[rev-vdW-DF2] cyclo[CH2CH2CHCHCH]* → CpH* + H* on W(110) (remark: this method missed its lab check): activation barrier from the adsorbed reactant = 0.15 eV
[harmonic transition-state theory on RPBE//rev-vdW-DF2] the reaction Cu(dmap)2* → Cu(dmap)* + dmap* on Al-terminated θ-CuAl2(001) precovered with 1.1 dmap per nm², 1.83 nm² cell, dmap: 1-dimethylamino-2-propoxide (remark: the surface itself rearranges; may be too fast, as any rise to the separated fragments isn't counted): log10 of the forward rate constant in s⁻¹ (200 °C) = 10.8, log10 of the forward rate constant in s⁻¹ (300 °C) = 11.1, log10 of the forward rate constant in s⁻¹ (400 °C) = 11.3, log10 of the reaction probability per collision from the gas (300 °C, if the layer doesn't block it) = 0.0
[transition-state theory on optB88-vdW//r²SCAN+rVV10] Mo(110) (clean surface), reaction [C4H10O3P]* + Ru(tmm)(CO)3 → [C4H10O3P]Ru(tmm)(CO)2* + CO (Ru(tmm)(CO)3 = tricarbonyl(trimethylenemethane)ruthenium) at a full inhibitor layer of butylphosphonic acid (bound by BuPO3H2 → PC4H10O3* + ½ H2; 5.9 per nm²), 1.54 nm² supercell, gas pressure 10 Pa (remark: not checked against measurements; from a constrained structure, not a true saddle; with estimated vibrations): Arrhenius activation energy of the reaction from the adsorbed state (250 °C) = 7.23 eV, log10 of the rate constant of the reaction from the adsorbed state in s⁻¹ (250 °C) = -58.9, log10 of the reaction probability per collision (250 °C) = -73.3
[r²SCAN+rVV10] clean m-HfO2(001), Br atom (bonded to Hf of the surface; accepting an H bond from O) of reacted HBr (split into Br (on Hf) and H (on O)), surface coverage 0.95 nm⁻² (remark: the surface is metastable, as it has a lower form; other products may be lower): bond length Br-Hf (to the surface) = 2.57 Å, hydrogen-bond length from H to its acceptor (accepted from O) = 2.49 Å, height above the adsorbate-free surface's top heavy atom = 1.1 Å
[r2SCAN] low quartz (silicon dioxide), pair made of magnesium replacing silicon and hydrogen in an interstitial position (Mg_Si–H_i), charge -1, C1 symmetry, local vibrational mode: the 2nd highest of 3, a bend or wag of H across its bond to O, in a phonon gap: share of the mode's kinetic energy (on the defect's H) = 0.75, share of the mode's kinetic energy (on a nearby O) = 0.05, share of the mode's kinetic energy (on an O 0.98 Å from the defect's H) = 0.04, share of the mode's kinetic energy (on a nearby Si) = 0.03, angle of the motion from the c axis (for the defect's H) = 83 degrees
[a mean-field microkinetic model on r²SCAN+rVV10//rev-vdW-DF2 (worse than guessing on published processes)] thermal ALD of Ru on Ru(0001) from Ru(Me-amd)2(CO)2, then NH3, then H2, doses: 10 Pa for 2 s then 100 Pa for 10 s then 100 Pa for 10 s, with 5 s purges, Me-amd: N,N'-dimethylacetamidinate (remark: this model missed its lab check; the model has no sink for the precursor's carbon, so any that stays limits growth): lowest temperature of the ALD window (scanned from 50 to 400 °C) = 275 °C
[rev-vdW-DF2] N(CH3)2 adlayer on the Al-terminated RuAl(100) surface, 1.07 nm² surface supercell (remark: not checked against measurements; a forced packing, past saturation; the program warned about an electronic state): mean formation energy per adsorbate (7.4 per nm², against CH4(g), NH3(g) and H2(g)) = 2.36 eV
[r²SCAN+rVV10] clean Si(001)-(2×1) surface, band of the Ge-Si stretch of SiH2 bonded to C and Ge (one mode per cell) at the reacting site after the step SiH3CH3(g) → SiH2CH3* + H* (at neighbouring atoms of two dimers in one row (bare Si and bare Ge)), 2.4 nm² supercell (remark: not checked against measurements; this method's intensities are noisy on Si and Ge, and weak ones by twofold or more; the product may have lower forms): infrared intensity (per cell, field normal to the surface) = 0.2 km/mol
[r2SCAN] amorphous InGaZnO4 with a low mass density of 5.24 g cm⁻³, O atom (bonded to 2 Ga and 1 Zn; 2.82 Å from the defect) at interstitial H (charge -1; as H on metal; nearest metals Ga at 1.6 Å, Zn at 1.7 Å, In at 3.3 Å, Ga at 3.4 Å and In at 3.4 Å) (remark: such values missed their lab check; a learned potential made the glass; usually not the lowest form at this charge; the sign means little, as η is near 1): quadrupole coupling C_Q of ¹⁷O = 3.97 MHz, field-gradient asymmetry η = 0.90
[r²SCAN+rVV10] a free-standing (10-10) film of 6 cation layers cut from wurtzite (P63mc) AlN, at +2% biaxial strain, bare (remark: not checked against measurements): mean bond length of N bound to 3 cations (at the surface) = 1.80 Å, mean Bader charge of N bound to 3 cations (at the surface) = -2.35 e, mean bond length of N bound to 4 cations (at the surface) = 1.87 Å, mean Bader charge of N bound to 4 cations (at the surface) = -2.42 e
[optB88-vdW//rev-vdW-DF2] CH3C(CH3)O on Cu(111) (remark: the same calculation in rev-vdW-DF2 missed its lab check on binding energies): harmonic free energy of adsorption at 10 Pa (200 °C) = 0.69 eV, harmonic free energy of adsorption at 10 Pa (300 °C) = 0.93 eV, harmonic free energy of adsorption at 10 Pa (400 °C) = 1.16 eV
[PBEsol] Nb (Im-3m), Ge on Nb's site (remark: this method makes the host too soft in shear; this method missed its lab check): slope of the formation energy with tensile biaxial strain in the (110) plane = 20 meV/%, slope of the formation energy with tensile strain under uniaxial stress along [100] = 12 meV/%
[r²SCAN ΔSCF] tetragonal germanium oxide, antimony replacing germanium (Sb_Ge), charge +1, atom: Ge with 6 O at 1.85 to 1.91 Å, 2.9 Å from the defect (remark: such values missed their lab check): core-level Ge 2p binding-energy shift (relative to the perfect crystal) = 0.40 eV, initial-state part of the Ge 2p shift (relative to the perfect crystal) = 0.41 eV, final-state (screening) part of the Ge 2p shift (relative to the perfect crystal) = -0.01 eV
[r²SCAN-D4//ωB97X-D3(BJ)] gas-phase ligand exchange Ru(CH3)Cp(CO)2 + SiH2Cl2 → RuCpCl(CO)2 + SiH2ClCH3 (remark: not checked against measurements; part of the path wasn't followed, so the barrier may be higher): activation enthalpy at 298 K (from separated reactants, singlet path) = 137.4 kJ/mol
[ωB97X-D3(BJ)] gaseous GaCl3(CO), name: carbonyltrichlorogallium: Ga-Cl distance (center to ligand) = 2.129 Å, Ga-C distance = 2.335 Å, smallest C-Ga-Cl angle = 96 degrees, largest C-Ga-Cl angle = 97 degrees, Cl-Ga-Cl angle = 119 degrees
[r²SCAN-D4//ωB97X-D3(BJ)] reactant complex of the gas-phase ligand exchange IrCp(CO)2 + AlCl3 → IrCl(CO)2 + AlCpCl2, in the singlet electronic state (remark: not checked against measurements): enthalpy at 298 K relative to the separated reactants = -119.1 kJ/mol
[LAK on r²SCAN geometries] glassy In2O3, O atom (bonded to 3 In; 3.03 Å from the defect) at an O vacancy (charge +2; the missing O was bonded to 3 In; nearest metals In at 2.4 Å, In at 2.6 Å, In at 2.8 Å, In at 3.8 Å and In at 3.9 Å) (remark: such values missed their lab check; a learned potential made the glass): quadrupole coupling C_Q of ¹⁷O = 4.02 MHz
[PBE0-D3(BJ)] gaseous Ti(C6H6)2: Ti-C distance (centre to ligand) = 2.229 Å, intrinsic atomic orbital charge on the central Ti = 0.89 e, Bader charge on the central Ti = 1.49 e
[ωB97X-D3(BJ)] gaseous SiH3(NH2)⁺, doublet, cation of: aminosilane: largest H-Si-N angle = 104 degrees
[PBE0-D3(BJ)] gas-phase reaction CoCp(CO)(PEt3) → CoCp(CO) + PEt3 (remark: this method missed its lab check): bond dissociation enthalpy at 298 K = 140.4 kJ/mol, reaction entropy at 298 K and 1 bar = 209 J/(mol K)
[ωB97M-V/C-PCM//B3LYP-D4] the aqueous cleavage of the Si-N bond of SiF3-NHSiH3 (a cluster model of silicon nitride) by F⁻ with NH4⁺, 3 further explicit waters, etchant at 1 mol/L, its parts already together, associative path (remark: this method missed its lab check): Gibbs energy of the reactant complex relative to the separated reactants (25 °C) = 22.7 kJ/mol, Gibbs energy of the first transition state relative to the separated reactants (Si-F forms, 25 °C) = 23.9 kJ/mol, Gibbs energy of the first intermediate relative to the separated reactants (adduct, 25 °C) = -30.3 kJ/mol, Gibbs energy of the second intermediate relative to the separated reactants (adduct, 25 °C) = 3.6 kJ/mol, Gibbs energy of the third transition state relative to the separated reactants (H transfer, 25 °C) = 5.2 kJ/mol, Gibbs energy of the third intermediate relative to the separated reactants (adduct, 25 °C) = -29.6 kJ/mol
[rev-vdW-DF2] the reaction CH3C(O)NCH2* + O* → CH3C(O)NCH* + OH* on Rh(111): C-H distance in the transition state (breaking bond) = 1.41 Å, H-O distance in the transition state (forming bond) = 1.24 Å, magnitude of the transition state's imaginary frequency (rigid slab) = 1591 cm-1, net Bader charge on the adsorbate in the transition state = -0.99 e, zero-point correction to the forward barrier = -0.17 eV
[rev-vdW-DF2 with HSE06 band edges] zinc blende indium(III) antimonide, yttrium replacing indium (Y_In), atoms exchanged with reservoirs of the pure elements (remark: an unsure finite-size correction; not checked against measurements): formation energy with Fermi level in mid gap = -0.50 eV, most stable charge with Fermi level in mid gap = 0.00 e
[ωB97X-D3(BJ)] gaseous SiH2Me2⁺, doublet, cation of: dimethylsilane: Hirshfeld charge on the Si atom = 0.56 e, Hirshfeld charge on each lone H on the central Si = -0.01 e, least positive Hirshfeld charge on one methyl ligand = 0.09 e, most positive Hirshfeld charge on one methyl ligand = 0.37 e, Hirshfeld spin population on the Si atom = 0.23, Hirshfeld spin population on each lone H on the central Si = 0.02